Simulation summary

When an O atom (bonded to 2 In and 1 Zn; to 3 In and 1 Zn without the defect; 2.74 Å from the defect) at an O vacancy (charge 0; the missing O was bonded to 2 In, 1 Ga and 1 Zn; nearest metals Ga at 1.5 Å, Zn at 2.2 Å, In at 2.3 Å, In at 2.8 Å and Ga at 3.3 Å) in amorphous InGaZnO4 generated with a cooling rate of 270 K/ps is calculated with LAK on r2SCAN geometries (remark: such values missed their lab check; a learned potential made the glass), the quadrupole coupling C_Q of ¹⁷O is -2.84 MHz.